Formula  System  Theory  Remark  ¹⁷O NMR quadrupolar coupling parameter C_Q [MHz]
amorphous InGaZnO<sub>4</sub> cooled from the melt at 3 K/ps  O atom (bonded to 1 In, 1 Ga and 2 Zn; 2.92 Å from the defect) at interstitial H (charge -1; as a hydroxyl; nearest metals Ga at 2.4 Å, Ga at 2.4 Å, Zn at 2.5 Å, In at 3.1 Å and In at 3.2 Å)  HSE06 on r²SCAN geometries  such values missed their lab check; a learned potential made the glass; metals trap two of the electrons, and in HSE06 such forms are almost never as stable as charge +1; includes a lasting rearrangement of the glass  -2.77